compound; space group; theory; c11 [GPa]; c12 [GPa]; c13 [GPa]; c33 [GPa]; c44 [GPa]
Ni3Ag2Cu3In4; P3m1; MACE-MPA-0 (machine-learned potential); 133.2; 127.4; 66.50; 119.2; -46.51